DFT results

the reaction RuOF4(g) + 2 HCHO(g) → Ru(s) + CO2(g) + CO(g) + 4 HF(g) | RPBE//rev-vdW-DF2 (remark: this method missed its lab check, putting depositions too far uphill) | reaction energy (electronic) -4.59 eV | Gibbs reaction energy at 200 °C, all gases at 1 bar each -6.46 eV | Gibbs reaction energy at 300 °C, all gases at 1 bar each -6.85 eV | Gibbs reaction energy at 400 °C, all gases at 1 bar each -7.23 eV